We ran r2SCAN+rVV10 on Ba$_2$Ga$_2$GeP$_2$N$_8$ [Pmn2$_1$] and found that its crystal density is 5.43 g/cc, its decomposition energy ΔE$_d$ (compound minus competing phases) is 87 meV atom⁻¹ and its atomisation energy per atom is 4.86 eV/atom. In experiments on HfTiO4 (Pbcn), the density is 7.21 g/cm³. We ran r²SCAN on HfTiO$_4$ (hafnium titanate) [Pnc2] and found that its crystal density is 7.13 g/cc and its atomisation energy per atom is 7.27 eV/atom. When Mg$_2$ZnS$_3$ [Imm2] is calculated with G₀W₀@r2SCAN (with r2SCAN's spin-orbit coupling added), the calculated smallest direct gap from G0W0 with spin-orbit coupling is 4.80 eV and the calculated G₀W₀+SOC gap difference E$_g$(direct) − E$_g$(fundamental) is 0.00 eV. When the (001) face of CuAlTe$_2$ (copper aluminum ditelluride) [P$\bar{4}$m2] is calculated with r²SCAN, the E$_{vac}$ − E$_{VBM}$ is 4.7 eV. When ScWMoB$_6$ [R3m] is calculated with r²SCAN, the calculated VBM–CBM gap is 0.0 eV. When Hf$_3$SnN [Cmcm] is calculated with r²SCAN, the shear modulus of elasticity is 59 GPa and the Young's modulus (Y) is 158 GPa. When a (201)-oriented pyrite-type zinc diselenide surface is calculated with r2SCAN+rVV10, the surface formation energy is 0.5 J/m2. When CrF$_2$ (chromium(II) fluoride) [P4$_2$/mnm] (temperature: 300) is calculated with Boltzmann equation in PET-OMat, on a structure that the potential relaxed and DFT didn't, the mean frequency-normalised phonon linewidth at 300 K from MLIP-based Boltzmann transport is 3.37 %, the MLIP-BTE fraction of phonon thermal conductivity arising from intermode tunneling at 300 K is 4.10 %, the τ$_{4ph}$⁻¹/τ$_{tot}$⁻¹ for heat-carrying phonons at T = 300 K (machine-learned potential, Boltzmann equation) is 18.8 % and the MLIP-BTE mean free path Λ$_{50}$ at 50% thermal conductivity accumulation at 300 K is 12.7 nm. We ran r²SCAN on Sr$_3$Al$_2$Ge$_2$ [Immm] and found that its magnetic moment per atom is 0.0 Bohr magnetons per atom. When Al$_5$C$_3$O [P6$_3$mc] is calculated with r²SCAN, the mean atomic volume is 11 Å³ per atom. When a (201)-oriented Hf$_2$ReB$_2$ surface [P4/mbm] is calculated with GGA-PBEsol, the workfunction is 4.3 eV. We ran r²SCAN on Mg2SnGeSb4 [I-4] and found that its mean atomic volume is 33 Å³ per atom. When BaSiC [P2] is calculated with r²SCAN, the formation energy from the elements is -0.2 eV/atom. When Ti$_3$Ru$_3$AsP$_2$ [Pnma] is calculated with r2SCAN+rVV10, the shear modulus of elasticity is 100 GPa and the Young's modulus (Y) is 261 GPa. When ReTcB4 [Pmmn] (spin-orbit: if heavy) is calculated with Ziman's formula (on r2SCAN's electron-phonon coupling, with PBEsol's spin-orbit correction), the temperature coefficient of the phonon-limited resistivity at 300 K (r2SCAN, with any spin-orbit correction) is 0.469 % per K. We ran r²SCAN on a (111)-oriented chalcopyrite copper indium sulfide surface [I$\bar{4}$2d] (remark: may be polar) and found that its surface formation energy is 0.6 J/m2.